{"compound": "MgZrNi2Bi2", "space_group": "I-42d", "method": "r²SCAN", "static dielectric constant": 30.3}
{"compound": "SrCaMgAsP", "space_group": "Cmc21", "method": "r2SCAN and r2SCAN+rVV10", "static dielectric constant": 14.2}
{"compound": "Cr5MgS8", "space_group": "I-4m2", "method": "r2SCAN+U and HSE06", "static dielectric constant": 10.7}
{"compound": "orthorhombic perovskite calcium hafnate", "method": "r²SCAN", "static dielectric constant": 29.5}
{"compound": "Ca3Se2S", "space_group": "P-3m1", "method": "r2SCAN and r2SCAN+rVV10", "static dielectric constant": 10.7}
{"compound": "gamma-eucryptite (LiAlSiO4)", "space_group": "Pc", "method": "r²SCAN", "static dielectric constant": 5.3, "lab value": "LiAlSiO4 (β-eucryptite): static permittivity 5.5 (ceramic, 99% dense, sintered with 3% Li2O-GeO2 glass)"}
{"compound": "WSrON2", "space_group": "P1", "method": "r²SCAN", "static dielectric constant": 48.3}
{"compound": "V2Rb3Br9", "space_group": "P63/mmc", "method": "r2SCAN+U+rVV10 and HSE06", "static dielectric constant": 6.9}
{"compound": "spinel Sc2ZnS4", "method": "r²SCAN", "static dielectric constant": 15.4}
{"compound": "Sr2LiSiO4F", "space_group": "P21/m", "method": "r²SCAN", "static dielectric constant": 14.8}
{"compound": "langasite-type NbAl3Sr3Si2O14", "method": "r²SCAN", "static dielectric constant": 11.3}
{"compound": "SnCa2Te3", "space_group": "Immm", "method": "r2SCAN and r2SCAN+rVV10", "static dielectric constant": 47.0}